First-principles data

1. α-cristobalite SiO2(101) with a single-silanol density of 4.9 nm⁻², band of the bend of OH bonded to Si and Y (one mode per cell) at the reacting site after the step Y-O-H* + HfCl4 → Y-O-HfCl3* + HCl (earlier: YCp3 binds at O-H and loses Cp as CpH, then H2O replaces the grafted group's Cp with OH, releasing CpH (twice)), 1.6 nm² per periodic cell: DFT-PBEsol (remark: not checked against measurements; another conformer than in r2SCAN+rVV10; one OH had gained or lost an atom beforehand, which the equation doesn't show; the product may have lower forms) IR intensity per cell from the dynamic dipole normal to the surface 36 km/mol